DFT results

formula & space group & system & method & remark & result & observed \\
\hline
Zr3TaC4 & Pm-3m & - & GGA-PBEsol & - & bulk elastic modulus 263 GPa & - \\
B8 AlAs & - & - & PBE+D3(BJ) & - & average DOS within approximately ±0.2 eV of the Fermi level 0.195 states/eV per atom; Fermi velocity averaged over the Fermi surface 6.744 10⁵ m/s; shear modulus (VRH average) 40.21 GPa; Hill Young's modulus E_H 105.1 GPa; energy relative to the Pa-3 phase 42.32 meV per atom; ν (Hill average) 0.307 & AlAs (F-43m): shear modulus = 42.4 GPa, Young's modulus = 116 GPa, Poisson's ratio = 0.27 \\
Hf3S5Te & - & two-dimensional structure & HSE06@PBE & - & calculated bandgap energy 1.8 eV & - \\
cubic SnSb & Fm-3m & keeping the SnAs lattice & PET-MAD-S 1.6 (machine-learned potential) & - & shear modulus (VRH average) 47.55 GPa; Hill Young's modulus E_H 127.3 GPa; second-order elastic constant C11 284.8 GPa; second-order elastic constant C12 54.60 GPa; second-order elastic constant C44 23.76 GPa & - \\
orthorhombic NbW2TiO8 & Cmmm & - & PET-OMat-S (machine-learned potential) & doubtful: it relaxed to a cell whose proportions differ from the given one's by over 8%; without LO-TO splitting & top zone-centre optical mode 704 cm⁻¹ & - \\
rhombohedral BiP3 & R-3m & under an applied pressure of 2 GPa & AM05 & - & average DOS within approximately ±0.2 eV of the Fermi level 0.293 states/eV per atom & - \\
rhombohedral ordered AlP0.5As0.5 & R3m & -2.4% equibiaxial strain in (0001) & PET-MAD-S 1.6 (machine-learned potential) & - & average volume per atom 21 A^3/atom & - \\
monoclinic LaLuO3 & P2_1/m & -1.2% equibiaxial strain in (100) & GGA-PBEsol & - & distance from oxygen to the furthest atom in its first coordination sphere 2.573 angstrom; strain perpendicular to the (100) plane 1.358 % & - \\
tetragonal La2TiFeO6 & P4/mmm & - & CHGNet 0.3.0 (machine-learned potential) & - & lowest q = 0 optical phonon frequency ν_opt (minus sign if imaginary) -107.8 cm⁻¹ & - \\
trigonal Zn3S2Se & P3m1 & under an applied pressure of 6 GPa & GW (G0W0@PBE) & - & calculated bandgap energy 2.7 eV & - \\
orthorhombic ordered Sn0.5Ge0.5 & Fmmm & +3.6% shear, axes [100] and [010] & CHGNet 0.3.0 (machine-learned potential) & doubtful: it relaxed to a cell whose proportions differ from the given one's by over 8% & E(ε) − E(0) -2.225 meV per atom; shearing stress -0.012 GPa & - \\
CaF2 & P42/mnm & - & GGA-PBEsol & - & static dielectric constant κ 7 & CaF2 (fluorite, Fm-3m): static permittivity = 6.81 \\